First-principles data

Q: What does ωB97M-V//r2SCAN+rVV10 give for the etch step (*O)3SiF + HF(g) → (*O)2SiF2 + *OH (HF breaking the Si-O back bond, with a neighbouring group of the surface as the proton's relay) on amorphous SiO2 slab with an areal density of 4.1 OH per nm² (at a site where one Si atom starts bonded to F at 1.58, O at 1.60, O at 1.61, O at 1.63 Å, 1.45 nm² cell) (remark: not checked against measurements; one patch of a glass that a learned potential made; one site of one small amorphous model; the reference surface relaxed to a lower form; the surface is metastable, as it has a lower form)?
A: The adsorption energy E_ads prior to reaction, with negative values for exothermic adsorption is -0.53 eV and the energy change from the separated reactants to the product is -1.34 eV.

Task: estimate the HSE06-D3(BJ)//r2SCAN+rVV10 with a ωB97M-V cluster correction result for the etch step (*Si)(*SiF)2SiF + HF(g) → (*Si)(*SiF)SiF2 + *SiHF (HF breaking the Si-Si chain bond) on F-terminated Si(110) (one F per surface Si atom) (1.25 nm² cell) (remark: not checked against measurements).
Answer: adsorption energy ΔE_ads of the unreacted species (more negative = more strongly bound) -0.22 eV and E_rxn (product minus isolated reactants) -0.33 eV

Task: estimate the rev-vdW-DF2//r2SCAN+rVV10 result for the reaction N-Hf(NH2)2(NMe2)* + NH3 → N-Hf(NH2)3* + HNMe2 (co-reactant's ligand exchange; following N-H* + Hf(NMe2)4 → N-Hf(NMe2)3* + HNMe2 and then N-Hf(NMe2)3* + NH3 → N-Hf(NH2)(NMe2)2* + HNMe2 and then N-Hf(NH2)(NMe2)2* + NH3 → N-Hf(NH2)2(NMe2)* + HNMe2; the grafted Hf is bonded to one N, one NH and one NH2 of the surface) on β-phase Si3N4(0001) with surface group densities of 6.0 nm⁻² (NH2) and 6.0 nm⁻² (NH) (1.50 nm² cell) (remark: not checked against measurements).
Answer: E_ads of the unreacted molecule (negative = bound) -0.69 eV, reaction energy from separated reactants to separated products 0.22 eV, reaction energy at the most stable site found, from separated reactants to separated products 0.14 eV, reaction energy from separated reactants to adsorbed products, before desorption -0.39 eV and desorption energy of the volatile product 0.61 eV

Task: estimate the RPBE//r2SCAN+rVV10 result for the reaction SiHCl3(g) + H* → SiHCl2* + HCl(g) (exchange with a surface group; the two bonds swap partners) at a surface Ge atom next to Ge on H/Si(001)-(2×1) (2.36 nm² cell) (remark: not checked against measurements).
Answer: E_ads of the unreacted molecule (negative = bound) 0.24 eV, reaction energy from separated reactants to separated products 0.80 eV, reaction energy from separated reactants to adsorbed products, before desorption 1.15 eV and desorption energy of the volatile product -0.35 eV

Task: estimate the rev-vdW-DF2//r2SCAN+rVV10 result for the etch step NF3(g) → F (on 1 Si) + NF2 (on 1 Si) (NF3 breaking its N-F bond) on bare NiSi(010) slab (Miller indices referred to the Pnma cell with b shortest) (1.13 nm² cell) (remark: not checked against measurements; the surface is metastable, as it has a lower form).
Answer: adsorption energy E_ads prior to reaction, with negative values for exothermic adsorption -0.27 eV and energy change from the separated reactants to the product -4.25 eV